Mo₄FeSr₅O₁₅ [P1]; r2SCAN+U; bulk modulus: 169 GPa
Rh₃VLa₂As₄ [P-4m2]; r²SCAN; bulk modulus: 128 GPa
rhombohedral tricalcium silicate [R3m]; r²SCAN; bulk modulus: 108 GPa
Ru₂CaSrO₆ [Pmc2₁]; r²SCAN; bulk modulus: 191 GPa
RuWV₂ [P4/mmm]; r²SCAN; bulk modulus: 268 GPa
MnHfSnO6 [P42nm]; r2SCAN+U; bulk modulus: 221 GPa
SrAgAu2Ga2 [P-3m1]; r²SCAN; bulk modulus: 73 GPa
Sn₂Ga₃PtCa₃ [P-62m]; r²SCAN; bulk modulus: 60 GPa